Within PET-OMat-S (machine-learned potential), monoclinic GeInSn4Te6 (C2/m) (remark: doubtful: the cell and its end members may not have kept one structure) is found to have an energy of mixing from InSn2Te3 and GeSn2Te3 in the P-3m1 structure of -1.093 meV/atom.